Computed values

Si2N2O, primary knock-on nitrogen atom, sinoite (c < b < a), bonded to 3 Si, 200-atom model, 0 K, kick ~3° from [001], 63° from aiming at a bonded neighbour, trajectory line 0.2 Å from the N atom 4.8 Å ahead, 61.6 eV knock-on, one trajectory by r2SCAN molecular dynamics -> d_min(O–Si) reached in the cell 1.43 Å, shortest Si-Si interatomic distance in the supercell during the trajectory 2.04 Å